Simulation summary

Y₃Zr₂N₄ in P3̄m1, Nb-for-Zr substitution (Nb_Zr), sublattice concentration 1/8 | r2SCAN | density of states within about 0.4 eV of the Fermi energy 0.366 states/eV per atom